Computed values

Task: estimate the DFT-LDA result for C$_6$Cl$_2$N$_2$S$_4$ (P2$_1$/c, monoclinic) (at 2 GPa).
Answer: calculated band gap E$_g$ 0.6 eV

Task: estimate the SCAN result for ScBN$_2$ (R3m, rhombohedral).
Answer: calculated band gap E$_g$ 2.9 eV

Q: What does HSE06+D3(BJ) give for Li$_2$HfBr$_6$ (P$\bar{3}$1m, trigonal)?
A: The calculated band gap E$_g$ is 4.3 eV.

Task: estimate the GGA-PBEsol result for TaB3 (R-3m).
Answer: calculated band gap E$_g$ 0.0 eV